GW (G0W0@PBEsol) run on CuInSi2O6 (R3) finished: calculated minimum direct band gap = 2.104 eV
HSE06+D3 run on C8H2F4O4 (C2/m), at 4.5 GPa finished: calculated minimum direct band gap = 5.308 eV, reciprocal of the direction-averaged inverse hole effective mass = 3.946 m0
LDA run on CaNb2S6 (C2/m), uniaxial strain ε = -2% along [100] finished: calculated minimum direct band gap = 1.013 eV
r2SCAN run on ScAl6GaP8 (P3m1) finished: calculated minimum direct band gap = 2.257 eV
PBE0 run on Zn8S5Se2Te (P3m1), biaxially strained by +1.5% in the (0001) plane finished: calculated minimum direct band gap = 1.922 eV, median optical transition energy E_med = 7.383 eV
HSE06+D3 run on C18H10S4 (P-1), at 4 GPa finished: calculated minimum direct band gap = 1.422 eV
evGW0@PBEsol run on MgZn5S4Se2 (P3m1), at 4 GPa finished: calculated minimum direct band gap = 3.131 eV
evGW0@r2SCAN run on Br (Cmce) finished: calculated minimum direct band gap = 3.745 eV